Calculated properties

Formula	System	Theory	Remark	Arrhenius activation energy of molecular desorption (250 °C) [eV]	Log10 of the rate constant of molecular desorption in s⁻¹ (150 °C)	Log10 of the rate constant of molecular desorption in s⁻¹ (250 °C)	Log10 of the rate constant of molecular desorption in s⁻¹ (350 °C)	Log10 of the rate constant of molecular desorption in s⁻¹ (450 °C)
a-SiO<sub>2</sub> (4.1 OH/nm²)	H2 adsorbed on a full inhibitor layer of ethanol (bound by EtOH + OH* → C2H5O* + H2O; 3.4 per nm²), cell footprint 1.45 nm²	transition-state theory on ωB97M-V//r²SCAN+rVV10	r2SCAN+rVV10 missed its lab check on layers' densities and losses; one patch of a glass that a learned potential made; the slab has a lower form	0.03	11.9	12.0	12.0	12.0